Formula & Space group & Case & Functional & Remark & Result \\
\hline
LaTi0.375Y0.625O3 & Pnma & substitutionally disordered alloy & r²SCAN+U & - & net spin moment 0.00 μB/atom \\
Fe6RhPt & P4/mmm & - & r²SCAN + spin-orbit coupling & - & orbital moments (spins along c, Rh) 0.059 μB; orbital moments (spins along c, Pt) 0.128 μB; orbital moments (spins along a, Rh) 0.058 μB; orbital moments (spins along a, Pt) 0.120 μB \\
Rb4Ru2OCl10 & I4/mmm & - & r²SCAN+rVV10 shifted to the HSE06 gap & - & direct absorption at 589 nm 50 per μm; efficiency of an ideal solar cell 0.5 μm thick by direct absorption 18.4 % \\
Bi2MnTeO8 & C2/m & - & r²SCAN+U & - & formation energy -1.33 eV per atom \\
Si–N–O glass (36.4 at.% Si, 18.2 at.% N and 45.5 at.% O) & - & point defect Si_O & HSE06 & this method failed its lab check in oxides; a learned potential made the glass; HSE06 spreads holes too much in silica & standard deviation over sites of the transition level above valence band (0/-1) 0.31 eV; standard deviation over sites of the transition level above valence band (-1/-2) 0.53 eV; standard deviation over sites of the transition level above valence band (+2/0) 0.51 eV; standard deviation over sites of the transition level above valence band (0/-2) 0.35 eV \\
melilite-type strontium zinc silicate & - & free holes & HSE06 + spin-orbit coupling & - & Seebeck coefficient at 300 K (doping 1e+21 per cm³) 79 μV/K \\
AgPtAsS2 & Cmc2_1 & - & HSE06 + spin-orbit coupling & - & undoped Seebeck coefficient with scattering by density of states (300 K) -389 μV/K \\
BaCu(TeO3)2 & C2/c & - & r2SCAN & - & rms displacement at 298 K (Ba, a) 0.116 Å; rms displacement at 298 K (Cu, a) 0.121 Å \\